| formula | symmetry | theory | lowest zone-centre optic mode frequency (negative when imaginary) [cm^-1] | ⟨ε∞⟩ | polarization-averaged long-wavelength refractive index |
|---|---|---|---|---|---|
| K2NaGaI4 | P2/m | DFT-r2SCAN | 31.24 | 3.520 | 1.876 |